DFT results

tetragonal In2CdGeN4 in I-42m
functional: r2SCAN meta-GGA
lattice thermal conductivity along the a axis at 300 K from the Boltzmann transport equation with r2SCAN: 37.29 W m-1 K-1
κ_ph(300 K) parallel to b from the Peierls–Boltzmann equation at the r²SCAN level: 37.29 W m-1 K-1
c-axis phonon thermal conductivity κ_ph at T = 300 K (Boltzmann transport equation, r²SCAN meta-GGA): 33.22 W m-1 K-1
phonon MFP at 50% of cumulative κ_L at 300 K from the Boltzmann transport equation with r2SCAN: 248.4 nm
isotopically pure average lattice thermal conductivity at 300 K (r2SCAN, BTE): 37.86 W m-1 K-1
four-phonon scattering fraction for heat-carrying modes at 300 K from the Boltzmann transport equation with r2SCAN: 5.4 %

CaPtF6 in R-3
functional: optB86b-vdW
net magnetization: 0.0 Bohr magnetons per atom

orthorhombic yttrium tungsten nitride YWN2 in Pnma
functional: Boltzmann equation in r2SCAN
remark: without scattering by electrons; metallic, and in good metals electrons carry most of the heat; the lattice part leaves out scattering by electrons, so may be too high
maximum-to-minimum directional phonon thermal conductivity ratio at 300 K from the r²SCAN functional: 2.04
minimum over directions of the r2SCAN lattice thermal conductivity (LTC) at 300 K: 16.97 W m-1 K-1
isotropic average of the lattice thermal conductivity tensor at 300 K (Boltzmann transport, r2SCAN meta-GGA): 23.14 W m-1 K-1

tetragonal Be2SeS in P-4m2
functional: HSE06 hybrid DFT
volume: 16 Å^3/atom

zircon (ZrSiO4)
functional: r2SCAN, quasi-harmonic to first order
α_V/3 at 300 K (r2SCAN): 2.9 ppm/°C
r2SCAN average linear TEC in the range 300–1000 K: 4.0 ppm/°C
average Grüneisen parameter at 300 K (r2SCAN): 0.74
isochoric temperature derivative of pressure at 300 K from r2SCAN: 1.86 MPa/K
measured: linear thermal expansion coefficient = 4.5 10⁻⁶/K (zircon, 293 to 1273 K), Grüneisen parameter = 1.071 (zircon, 298 K)

tetragonal zinc beryllium sulfide Zn3BeS4 in I-42m
functional: HSE06 hybrid DFT
calculated band-gap energy: 4.0 eV

trigonal germanium dioxide in P-31m
functional: r2SCAN+U
net magnetization: 0.0 Bohr magnetons per atom

rhombohedral zinc aluminum selenide Zn3Al2Se6(11-23) surface in R3
functional: r2SCAN meta-GGA
γ_surf: 0.5 J m-2